DFT results

RPBE ΔSCF on r2SCAN+rVV10 geometries run on adsorbate-free W (110) facet, surface W atom (bonded to 10 W, and to O of the adsorbate; 0.2 Å above the adsorbate-free surface's top heavy atom; one of 3 alike) beside intact adsorbed Hf(OMe)4, coverage 0.88 × 10¹⁴ cm⁻² (remark: its lab check passed, but had no case like this) finished: core-level W 4f7/2 binding energy (from the Fermi level, calibrated to one measured line) = 31.52 eV, core-level W 4f7/2 binding-energy shift (relative to the substrate's own line) = 0.12 eV